Simulation summary

We ran GGA-PBEsol on Si2 W1 in I4/mmm (C11b structure, in shear on (011) along [100], other stresses relaxed) (remark: the same calculation in r2SCAN missed its lab check; in r2SCAN an instability sets in before the peak) and found that its ideal shear strength (ISS) taken as the first peak in true stress is 27.8 GPa.
When Mo1 Si2 in I4/mmm (C11b structure, in shear on (013) along [100], other stresses relaxed) is calculated with GGA-PBEsol (remark: the same calculation in r2SCAN missed its lab check), the ideal shear strength (ISS) taken as the first peak in true stress is 29.4 GPa.
When an ordered alloy with Zn substituting for 1 of 8 Al atoms in Al1 N1 in P63mc (wurtzite structure, neutral Al7ZnN8 cell of symmetry P3m1, in shear on (10-10) along [-12-10], other stresses relaxed) is calculated with GGA-PBEsol (remark: not checked against measurements; the magnetic moment jumps along the path; earlier instabilities weren't tested), the ideal shear strength (ISS) taken as the first peak in true stress is 14.4 GPa, the shear strain (engineering) at peak stress is 22.7 % and the change in ideal shear strength relative to the pure host is -14.3 %.
We ran GGA-PBEsol on Ga2 O3 in C2/m (β-gallia-type structure, axes b < c < a, β = 104°, in shear on (100) along [001], other stresses relaxed) (remark: the same calculation in r2SCAN missed its lab check; the crystal gives way abruptly) and found that its ideal shear strength (ISS) taken as the first peak in true stress is 15.0 GPa.